Simulation summary

Task: estimate the r²SCAN on HSE06 geometries result for the point defect Ru(i) in monoclinic hafnium oxide (space group P2_1/c) (charge +1, spin 1/2, about Ci symmetry, nucleus: Hf with 7 O at 2.03 to 2.28 Å, 4.72 Å from the atom with the most spin, mean of 2 alike) (remark: hardly checked against measurements for such a metal; the isotropic part lacks core polarization).
Answer: isotropic hyperfine coupling constant of ¹⁷⁷Hf 10.1 MHz and axial hyperfine constant b of hafnium-177 with A∥ = a + 2b 0.91 MHz